DFT results

Al2Ga2B2As5P (C2, #5)
functional: vdW-DF2
remark: doubtful: it includes the strain energy of another functional's geometry
ΔH_mix relative to GaAlBP3 (Imm2) and GaAlBAs3 (Imm2): 12.91 meV/atom